Formula, Symmetry, Case, Theory, Remark, Result
β-Si₃N₄(0001) with NH₂ and NH coverages of 6.0 and 6.0 nm⁻², -, "band of the symmetric N-H stretch of weakly hydrogen-bonded NH2 bonded to Si (one mode per cell) at the reacting site after the step N-H* + SiMe3Cl → N-SiMe3* + HCl, slab model with a cell area of 1.5 nm²", r2SCAN+rVV10, the product may have lower forms, H-bond distance from H to the acceptor C or N 2.35 Å
anatase titanium(IV) oxide, I4₁/amd, "oxygen-site nitrogen (NO), total magnetization (μB): 0 for q = +1, 1 for q = 0, metastable minimum for q = +1", DD-r2SCAN, one charge is never the lowest (negative U); a lower electronic state was found; such values missed their lab check, "photon energy of vertical emission on electron capture at charge +1, if radiative 2.34 eV"